Computed values

Compound & Symmetry & Case & Method & Remark & Result \\
\hline
adsorbate-free Ni(111) surface & - & ordered monolayer of the alcohol C4H10O (R-OH → RO* + ½ H2, R = butyl), Γ = 4.81 molecules nm⁻², 1/cell & BEEF-vdW on rev-vdW-DF2 geometries & not checked against measurements & monolayer formation energy per molecule from the uncoated substrate and the vapor (negative values favorable) -0.42 eV; substrate workfunction (WF) before SAM deposition 5.28 eV \\
tetragonal Al$_3$Ti & #139 & free-standing [100] nanowire (d = 1.29 nm), D0₂₂ phase, 32 atoms per 1D cell, Al$_{24}$Ti$_8$, 300 K, j ∥ wire axis & RPBE on rescaled r²SCAN geometries & not checked against measurements & conductance in the ballistic limit 6.15 G₀; area-normalized ballistic conductance 0.355 ×10¹⁵ S/m²; (G$_{bal}$/A)/(G$_{bal}$/A)_bulk 0.661; σ/σ$_{bulk}$ in the constant relaxation time approximation with τ = τ$_{bulk}$ 0.271; majority-spin fraction of the ballistic conductance 50 % \\
Si–N bond cleavage by aqueous H$_2$F$_3$⁻ in the silicon nitride cluster model Si(NH$_2$)(OH)$_2$-N(SiH$_3$)$_2$ & - & associative pathway, 3 additional explicit waters, etchant concentration 1 mol/L & r²SCAN-D4/SMD//B3LYP-D4 & this method missed its lab check; probably overstates the barrier, as another protonated group would leave first; ωB97M-V's Si-N barriers are far below those from measured etch rates & overall free-energy barrier ΔG‡ (25 °C, largest climb from the reactants or any earlier minimum, even an off-pathway one) 28.7 kJ/mol; lg(k/s⁻¹) per bond from Eyring theory at 25 °C and c(etchant) = 1 mol/L 7.8 \\
WF$_6$ adsorbed on a clean amorphous Al$_2$O$_3$ surface & - & 0.90 intact molecules per nm² & r²SCAN+rVV10 & not checked against measurements; partly dissociated, with a bond stretched by over 18%; one small patch, and a learned potential made the glass; at best metastable, as a reacted form is lower in r2SCAN+rVV10 & adsorption energy E$_{ads}$ (negative = exothermic) -2.50 eV \\
Si dangling bond back-bonded to two O atoms and one Si atom near the SiO$_2$/Si$_{0.75}$Ge$_{0.25}$(110) interface (Si$_{0.75}$Ge$_{0.25}$ strained to Si) & - & 1.4 Å into the amorphous SiO2 from interface 1, total charge 0, reaction: Si-H + HCl → Si-Cl + H2 & HISS + transition-state theory with a kT/h prefactor & one path at one site in one model; the products have a lower arrangement; not checked against measurements & common logarithm of the zero-point-corrected back-reaction rate in s⁻¹ at 125 °C -8.8; common logarithm of the zero-point-corrected back-reaction rate in s⁻¹ at 400 °C 0.3 \\
GaN & - & Pt dopant on a Ga site, defect conc. 1E20/cm3, q = -1, 2 unpaired e⁻, directional avg., excl. free-carrier scattering & r²SCAN + T-matrix and Boltzmann transport & this method missed its lab check on dopants that give free carriers; the defect's scattering is probably a little low; leaves out scattering by the defect's spin or reorientation & lattice contribution to thermal conductivity at room temperature including boundary scattering with L$_b$ = 20 nm 15.3 W/mK; lattice contribution to thermal conductivity at room temperature including boundary scattering with L$_b$ = 100 nm 30.3 W/mK; lattice contribution to thermal conductivity at room temperature including boundary scattering with L$_b$ = 1000 nm 45.0 W/mK \\
hydroxylated monoclinic ZrO$_2$(001) (bridging OH density 7.5 nm⁻²) & - & band of the O-H stretch of OH bonded to Hf and two Zr (one mode per cell) at the reacting site after the step O-H* + HfCl4 → O-HfCl3* + HCl, cell area 1.1 nm² & DFT-PBEsol & not checked against measurements; the product may have lower forms & per-cell infrared absorption intensity for light polarized normal to the surface 0.0 km/mol \\
reaction Rh(EtCp)(chd)* → Rh(cyclo[C(CHCH3)CHCHCHCH])(chd)* + H* on Rh(111) precovered with 5.7 NH per nm² & - & 1.57 nm² cell, chd: 1,3-cyclohexadiene & rev-vdW-DF2 & this method missed its lab check on clean surfaces' barriers; the barrier may be too high, as the path starts above the reactants' lowest state; any barrier to entering the layer is left out & E$_{TS}$ − E(gas-phase reactant) 0.24 eV \\
amorphous indium gallium zinc oxide with an atomic ratio of In:Ga:Zn = 1:1:2 & - & Ga atom (with a share of the trapped electrons; neighbours O at 1.94, 1.98 and 2.00 Å; nearest metal Zn at 2.49 Å; 4.29 Å from the defect) at interstitial H (charge -1; as a hydroxyl; nearest metals Zn at 2.4 Å, Zn at 2.5 Å, Zn at 2.6 Å, Zn at 2.7 Å and In at 2.8 Å) & DFT (r2SCAN) & not checked against measurements; a learned potential made the glass; it may ionize in a larger cell; metals trap two of the electrons, and in HSE06 such forms are almost never as stable as charge +1; without the cell's charged background, about 0.2 eV higher per unit of positive charge; with the core hole its sign may differ & initial-state gallium 1s core-electron binding energy minus its mean value in the film without defects 0.00 eV; Ga 1s binding energy shift without final-state effects, relative to the same atom in the absence of the defect -0.18 eV \\
α-quartz SiO2 & P3221 & C on O's site next to Zr on Si's site, charge +1, spin 1/2, about C1 symmetry, nucleus: O with 1 C at 1.35 Å and 1 Si at 1.65 Å, 1.35 Å from the atom with the most spin & DD-PBE0 on HSE06 geometries & a lower, rearranged state exists & ¹⁷O Fermi contact term -19.8 MHz; uniaxial hyperfine constant b of the oxygen-17 nucleus (A∥ = a + 2b) -22.6 MHz; ¹⁷O nuclear quadrupole coupling e²Qq/h -9.76 MHz; spin density integrated over the atom's Voronoi cell 0.120 electrons \\
β-Ga$_2$O$_3$ & - & Sn dopant on a Ga site complexed with a Ca dopant on a Ga site, defect charge 0, Ga site with CN = 6, host d(Ga–O) = 1.94–2.07 Å & DFT (r2SCAN) & such values missed their lab check & mean initial-state O 1s binding energy shift of 2 atoms at 1.5 Å from the defect centre, relative to the pristine crystal -0.07 eV; initial-state O 1s ΔBE referenced to the defect-free host (1 atom, distance to defect center 2.5 Å, algebraic minimum over 2 nonequivalent sites at that distance) -0.72 eV; initial-state O 1s core-level binding energy shift relative to the pristine crystal for an atom 2.5 Å from the defect center (higher value of 2 inequivalent site types at that distance) 0.42 eV; ΔE$_B$(O 1s) w.r.t. perfect bulk (initial-state approx., 1 atom, 2.6 Å from defect center) 0.32 eV; ΔE$_B$(O 1s) w.r.t. perfect bulk (initial-state approx., 1 atom, 2.7 Å from defect center) -0.47 eV; ΔE$_B$(O 1s) w.r.t. perfect bulk (initial-state approx., 1 atom, 3.3 Å from defect center) 0.38 eV \\
non-crystalline In$_2$O$_3$ & - & O atom (bonded to 4 In; 3.84 Å from the defect) at interstitial H (charge -1; as H on metal; nearest metals In at 1.9 Å, In at 2.0 Å, In at 2.8 Å, In at 3.3 Å and In at 3.6 Å) & LAK on r²SCAN geometries & such values missed their lab check; a learned potential made the glass; usually not the lowest form at this charge & ¹⁷O quadrupolar coupling constant C_Q 1.58 MHz \\